Calculated properties

With HSEsol, we obtain for a (010)-oriented surface of TiPtSi (titanium platinum silicide) (No. 62) (t_film = 3.8 Å) a calculated band-gap energy of 0.21 eV. Calculations on Ti2TaW3 (P3m1) with DFT-r2SCAN yield a formation energy from the elements of -0.05 eV atom⁻¹. With DFT-PBE, we obtain for a Cl dopant on a Te site (ClTe) (3-fold site) in SnGe2SeTe2 (No. 156) (substitution level 1/8) a length of lattice vector a of 4.209 Å, a c of 10.97 Å, an average nearest-neighbor distance at the 3-coordinate dopant site of 2.858 Å and a relative change in volume per atom of -0.703 %. Calculations on O3-NaCoO2 (No. 166) with DFT-PBEsol yield a V/N of 9.3 Å3/atom. Calculations on In substituting for Zn (8-fold site) in V4Zn5 (I4/mmm) (20% In) with DFT-PBEsol yield a length of lattice vector a of 8.823 Å, a c of 3.258 Å, an average nearest-neighbor distance at the 8-coordinate dopant site of 2.745 Å and a relative change in volume per atom of 5.923 %. Calculations on the (11-20) surface of α-NiS (P63/mmc) (5.1 Å film) with DFT (LDA) yield an electronic DOS in a window of about ±0.4 eV centered on the Fermi energy of 0.766 states/eV per atom. With PET-OMAD-S (machine-learned potential), we obtain for the (010) surface of TaNbP2 (Pc) (4.7 Å film) a γ_surf of 2.31 J m-2. With DFT (LDA), we obtain for Ag4GeCS6 (No. 8) an electron band mass of 0.48 m_0. With rev-vdW-DF2, we obtain for a sheet of BiSbSe3 (R3m) (1 layer) (remark: doubtful) an electron affinity of 5.13 eV. Calculations on a neutral Se monovacancy (VSe) in Sn2GeSe6 (No. 162) (27-atom supercell) with r2SCAN+D3(BJ) yield an average nearest-neighbor outward relaxation at the defect site of 0.248 Å and a maximum host-atom displacement of 0.313 Å. Calculations on a neutral Ir vacancy in IrCu (P4/mmm) (32-atom cell) with DFT-r2SCAN yield an average nearest-neighbor outward relaxation at the defect site of -0.030 Å and a maximum host-atom displacement of 0.066 Å. In experiments on SnO2 (P42/mnm), the electron affinity is 4.8 eV. Calculations on a (010)-oriented surface of α-PbO2-type SnO2 (No. 60) (t_film = 8.7 Å) with DFT-PBE yield an electron affinity of 6.26 eV. In the lab, the (0001) surface of Ti (P63/mmc) shows a work function of 4.45 eV (hcp, (0001) face). With SCAN, we obtain for the (0001) surface of α-Ti (P63/mmc) (4.6 Å film) a workfunction of 4.35 eV. With r2SCAN+SOC, we obtain for Ta2Nb4C3 (Cm) an electronic DOS in a window of about ±0.4 eV centered on the Fermi energy of 0.334 states/eV per atom. Calculations on Mg2BiSbN4 (No. 119) with DFT-PBEsol yield a length of lattice vector a of 4.585 Å, a c of 9.398 Å, a density ρ of 7.319 g/cm^3, an avg. NN distance rNN of 2.286 Å and an average bond length from Mg to its 6 closest atoms of 2.308 Å. Calculations on a 2D sheet of α-GaGeTe (number of layers: 1) with DFT (LDA) yield a cleavage energy of 0.18 J m-2.